| Formula | System | Functional | Remark | Core-level Ru 3d5/2 binding-energy shift (relative to the substrate's own line) [eV] | Initial-state part of the Ru 3d5/2 shift (relative to the substrate's own line) [eV] | Final-state (screening) part of the Ru 3d5/2 shift (relative to the substrate's own line) [eV] |
|---|---|---|---|---|---|---|
| bare RuAl(110) | surface Ru atom (bonded to 6 Al and 4 Ru, and to Al of the adsorbate; level with the adsorbate-free surface's top heavy atom) beside intact adsorbed AlHMe2, coverage 1.00 per nm² | r2SCAN ΔSCF on r2SCAN+rVV10 geometries | its lab check passed, but had no case like this; partly dissociated, with a bond stretched by over 18%; at best metastable, as a reacted form is lower | -0.12 | -0.07 | -0.05 |